Compound; System; Method; Remark; log10(reaction probability per collision from the gas) at 300 °C, site blocking by the layer ignored
N2O(ads) → N2(ads) + O(ads) on acetylacetonate-covered Mo(110) (2.3 ligands/nm²); 1.75 nm² cell, acac: acetylacetonate; harmonic transition-state theory on r²SCAN+rVV10//rev-vdW-DF2; "the same calculation in rev-vdW-DF2 missed its lab check on clean surfaces' barriers; the layer has a lower arrangement that the search missed; the layer rearranges into a higher form than its reference, and a lower one may exist"; 0.0
reaction Ir(MeCp)(cod)* → Ir(cyclo[CCH2CH2CHCHCH2CH2CH])(MeCp)* + H* on Ir(211) precovered with 7.7 O per nm²; 1.82 nm² cell, cod: 1,5-cyclooctadiene; harmonic transition-state theory on r²SCAN+rVV10//rev-vdW-DF2; "the same calculation in rev-vdW-DF2 missed its lab check on clean surfaces' barriers; may be too fast, as any rise to the separated fragments isn't counted"; 0.0